InGa₄P₄Sb (R3m) / PET-OMAD-S (machine-learned potential) / heat of formation -0.2 eV atom⁻¹